First-principles data

Ba4In2O in I41/amd by PBEsol (remark: without LO-TO splitting) → top zone-centre optical mode 260 cm⁻¹
Mo4AsP7 in P1 by r2SCAN → E_form -0.52 eV atom⁻¹
SnGe4C in I-4m2 by PET-OMAD-S (machine-learned potential) (remark: doubtful: the cell is unstable against strain in DFT) → elastic tensor component C44 34.98 GPa, ν (Hill average) 0.324, theoretical Vickers hardness (Hv, empirical model) 4.727 GPa, polycrystalline longitudinal elastic wave velocity vl 4.579 km s⁻¹, polycrystalline shear wave velocity 2.335 km s⁻¹, Debye temperature from elastic constants 285.5 K
BaCo2S3 in Cmcm by HSE06 (remark: doubtful: the run may have ended in a false, metastable or unconverged electronic or spin state) → DOS within ~0.4 eV of EF 0.028 states/eV per atom, spin polarization near EF -75.28 %
ordered In0.5Ga0.5Se in P-1 by LDA (remark: doubtful: it includes the strain energy of another functional's geometry) → E_form -0.44 eV atom⁻¹
CeOBiS2 in P4/nmm, (100) surface, 8.1 Å film by PBEsol → vacuum work function 3.81 eV
Ta3Au in P4/mmm, (110) slab, slab thickness = 9.5 Å by HSE06 → calculated band gap 0.00 eV; vs measured: bulk Ta3Au (A15, Pm-3n): band gap 0 eV (a metal, no gap)
CuI, freestanding sheet by optPBE-vdW → ionization potential 4.97 eV
ZnCdMnNbO6 in P1 by r2SCANh → average volume per atom 11.2 A^3/atom
Mg2Y3CrS8 in R-3m, neutral Mg vacancy, 28-atom cell by PBEsol → total spin magnetic moment of the cell 4 μ_B, largest atomic spin magnetic moment 2.697 μ_B
Sr2CrN3 in P-1, (001) slab, slab thickness = 18.1 Å by HSE06 → ionization potential 3.90 eV
Mg3WRh4 in I4/mmm, (100) surface, 6.5 Å film by PBEsol → surface energy σ 1.97 J/m^2
InGa7P6As2 in Cm, Al substituting for Ga (site 4 of 7), 14.3% Al by B3LYP → calculated max. energy gap near EF 2.002 eV, calculated E_gap (HOMO-LUMO) 2.002 eV
Y2CuTe in Cmcm, (110) slab, slab thickness = 7.9 Å by PBEsol → DOS within ~0.2 eV of EF 1.087 states/eV per atom
ScIBr in P21/m by mBEEF (remark: doubtful: it includes the strain energy of another functional's geometry) → E_form -1.49 eV atom⁻¹
ZrVSe4 in P2/m, substitutional arsenic on the selenium site (next to 1 V and 2 Zr), dopant: As, 25% by r2SCAN+D3(BJ) → DOS within ~0.4 eV of EF 0.483 states/eV per atom, spin polarization near EF 45.01 %, total spin magnetic moment of the cell 0.594 μ_B, largest atomic spin magnetic moment 0.975 μ_B
ScV2Ga4 in I4/mmm, neutral gallium antisite on the scandium site, cell size N_atoms = 28 by HSE12 → DOS within ~0.4 eV of EF 0.332 states/eV per atom
Zr3RuFe2 in P4/mmm, (101) slab, slab thickness = 6.0 Å by r2SCAN → DOS within ~0.2 eV of EF 0.702 states/eV per atom, spin polarization near EF -16.92 %, largest atomic spin magnetic moment 2.905 μ_B
ordered Cu2Sn0.5Si0.5SeTe2 in Cm by SCAN (remark: doubtful: it includes the strain energy of another functional's geometry) → E_form -0.14 eV atom⁻¹
SnO2 in P-3m1, freestanding sheet, 1 layer thick by r2SCAN → calculated band gap 3.38 eV; vs measured: bulk SnO2 (phase not stated): band gap 3.6 eV (macroscopic bulk)
TaNb2Mo3 in Pmma, neutral niobium antisite on the tantalum site, 24 atoms per supercell, pure elements as reference by r2SCAN+SOC (remark: doubtful: it includes the strain energy of another functional's geometry) → formation energy 0.05 eV
Cs2Al2P2S in C2/m, (010) slab, slab thickness = 7.9 Å by r2SCAN+SOC → ionization potential 4.01 eV
Ti3MoRh in Cmcm, (001) slab, slab thickness = 8.8 Å by PBEsol → vacuum work function 4.52 eV
CaB2H8 in P42/m, neutral Li interstitial, 44-atom cell, from the pure elements by r2SCAN → formation energy 1.04 eV